Calculated properties

- diffusion of the pair of substitutional Ge and a vacancy on Si sites along the (211) twin boundary in C11b WSi2: PBEsol (remark: not checked against measurements; may be too low, as the bulk's cell is small) defect formation energy at the boundary minus that of the same defect in bulk WSi<sub>2</sub> -1.29 eV
- diffusion of the pair of substitutional Al and a vacancy on Si sites along the coincidence interface of tetragonal WSi2(110) with Ti-terminated TiN(111), matched at 4:9 surface cells, rotated by 0.2°, TiN strained by 1.2% and 0.4%: PBEsol (remark: the same calculation in r2SCAN missed its lab check; an idealized interface) defect formation energy at the boundary minus that of the same defect in bulk WSi<sub>2</sub> -0.37 eV